DFT results

Crystal, Symmetry, System, Method, Remark, Result
fcc Cu(111) / melt-quenched Ti3SiN4 (≈ 10 Å) / fcc Cu(111) trilayer, -, "mean of 3 small samples, listed from the bottom up, close-packed rows parallel, the two leads aligned", r²SCAN, this method missed its lab check; a learned potential made the glass, rigid work of separation (at the weakest rigid cut) 2.09 J/m²; relaxed work of separation (at the weakest rigid cut) 1.61 J/m²
C11b MoSi2(110) / about 5 Å of melt-quenched TaN / C11b MoSi2(110) junction, -, "lowest-energy of 3 small samples, layers listed bottom to top, close-packed rows parallel", r²SCAN, this method missed its lab check; a learned potential made the glass; it has moments that may be an artifact, rigid work of separation (at the weakest rigid cut) 3.74 J/m²; relaxed work of separation (at the weakest rigid cut) 2.24 J/m²; rigid work of separation (between the lower MoSi2 and the TaN) 4.35 J/m²; rigid work of separation (between the TaN and the upper MoSi2) 3.74 J/m²
hexagonal Si3N4, P63/m, "cleavage along the (11-20) plane, structure type: β-Si3N4, cut: atoms of one plane split between the two sides, termination: N on both", PBEsol on rescaled r2SCAN geometries, "not checked against measurements; this cut was chosen for its relaxed work, and a flat one may break fewer bonds", "rigid work of separation (both faces together, unrelaxed) 7.49 J/m²; peak traction (in rigid separation, estimated at r2SCAN's peak opening) 56.8 GPa"
CsCl-type RuAl(110) / about 10 Å of melt-quenched Ti3SiN4 / CsCl-type RuAl(110) junction, -, "lowest-energy of 3 small samples, layers listed bottom to top, close-packed rows parallel", RPBE, the same calculation in r2SCAN missed its lab check; a learned potential made the glass, rigid work of separation (at the weakest rigid cut) 3.44 J/m²; relaxed work of separation (at the weakest rigid cut) 2.35 J/m²; rigid work of separation (between the lower RuAl and the Ti3SiN4) 3.44 J/m²; rigid work of separation (between the Ti3SiN4 and the upper RuAl) 3.63 J/m²
the bcc Mo(110) / about 7 Å of melt-quenched Mo2O5 / bcc Mo(110) junction, -, "the lowest in energy of 3 small samples, listed from the bottom up, close-packed rows parallel", RPBE, the same calculation in r2SCAN missed its lab check; a learned potential made the glass; the film has reacted with the leads, rigid work of separation (at the weakest rigid cut) 1.87 J/m²; relaxed work of separation (at the weakest rigid cut) 0.66 J/m²; rigid work of separation (between the lower Mo and the Mo2O5) 7.51 J/m²; rigid work of separation (between the Mo2O5 and the upper Mo) 5.60 J/m²
the CsCl-type NiAl(110) / about 10 Å of melt-quenched Ta2N / CsCl-type NiAl(110) junction, -, "the lowest in energy of 3 small samples, listed from the bottom up, close-packed rows parallel", GGA-PBEsol, the same calculation in r2SCAN missed its lab check; a learned potential made the glass; the film is partly ordered, rigid work of separation (at the weakest rigid cut) 3.48 J/m²; relaxed work of separation (at the weakest rigid cut) 2.69 J/m²; rigid work of separation (between the lower NiAl and the Ta2N) 4.11 J/m²; rigid work of separation (between the Ta2N and the upper NiAl) 3.48 J/m²
CsCl-type IrAl(110) / about 10 Å of melt-quenched TaN / CsCl-type IrAl(110) junction, -, "lowest-energy of 3 small samples, layers listed bottom to top, close-packed rows parallel", r²SCAN, this method missed its lab check; a learned potential made the glass, rigid work of separation (at the weakest rigid cut) 4.24 J/m²; relaxed work of separation (at the weakest rigid cut) 3.72 J/m²; rigid work of separation (between the lower IrAl and the TaN) 5.00 J/m²; rigid work of separation (between the TaN and the upper IrAl) 4.67 J/m²
CsCl-type RuAl(110) / about 10 Å of melt-quenched Ta3SiN2 / CsCl-type RuAl(110) junction, -, "mean across 3 small structures, listed from the bottom, parallel close-packed rows", r²SCAN, this method missed its lab check; a learned potential made the glass; it has moments that may be an artifact, rigid work of separation (at the weakest rigid cut) 4.31 J/m²; relaxed work of separation (at the weakest rigid cut) 3.07 J/m²
~5 Å melt-quenched TaN barrier between hcp Ru(0001) contacts, -, "lowest-energy of 3 small samples, layers listed bottom to top, close-packed rows parallel", GGA-PBEsol, the same calculation in r2SCAN missed its lab check; a learned potential made the glass, rigid work of separation (at the weakest rigid cut) 4.47 J/m²; relaxed work of separation (at the weakest rigid cut) 1.98 J/m²; rigid work of separation (between the lower Ru and the TaN) 5.43 J/m²; rigid work of separation (between the TaN and the upper Ru) 5.12 J/m²
bcc Mo(110)/melt-quenched Ta2ON/bcc Mo(110) junction with a Ta2ON thickness of about 10 Å, -, "lowest-energy of 3 small samples, layers listed bottom to top, close-packed rows parallel", r²SCAN, this method missed its lab check; a learned potential made the glass; the film is partly ordered, rigid work of separation (at the weakest rigid cut) 4.25 J/m²; relaxed work of separation (at the weakest rigid cut) 1.82 J/m²; rigid work of separation (between the lower Mo and the Ta2ON) 5.88 J/m²; rigid work of separation (between the Ta2ON and the upper Mo) 5.51 J/m²
CsCl-type NiAl(110) / about 10 Å of melt-quenched Ti2ON / CsCl-type NiAl(110) junction, -, "lowest-energy of 3 small samples, layers listed bottom to top, close-packed rows parallel", RPBE, the same calculation in r2SCAN missed its lab check; a learned potential made the glass, rigid work of separation (at the weakest rigid cut) 2.35 J/m²; relaxed work of separation (at the weakest rigid cut) 1.77 J/m²; rigid work of separation (between the lower NiAl and the Ti2ON) 2.35 J/m²; rigid work of separation (between the Ti2ON and the upper NiAl) 2.35 J/m²
fcc Ir(111) / melt-quenched W2N (≈ 10 Å) / fcc Ir(111) trilayer, -, "lowest-energy of 3 small models, layers bottom-up, close-packed directions parallel, leads aligned", r²SCAN, this method missed its lab check; a learned potential made the glass, rigid work of separation (at the weakest rigid cut) 4.04 J/m²; relaxed work of separation (at the weakest rigid cut) 3.89 J/m²; rigid work of separation (between the lower Ir and the W2N) 6.57 J/m²; rigid work of separation (between the W2N and the upper Ir) 6.76 J/m²